Simulation summary

Calculations on vacancy-mediated arsenic diffusion on the nitrogen sublattice in rock salt ZrN (path: the lowest for long-range travel) with PBEsol (remark: a rival form or path lies close; not checked against measurements) yield a ΔV<sub>m</sub> (> 0 if the migration barrier rises under compression) of 3.8 Å^3, a dE_m/dε for in-plane biaxial strain, (001) plane (ε > 0 in tension, min. over orientations) of -394 meV/%, a strain derivative of the migration barrier for biaxial strain in the (001) plane (tensile positive), maximum over orientations of 44 meV/%, a min. dE_m/dε over orientations (uniaxial stress ∥ [100], tensile ε > 0) of -165 meV/% and an upper limit over orientations of the slope of hopping barrier versus tensile strain, uniaxial loading along [100] of 202 meV/%.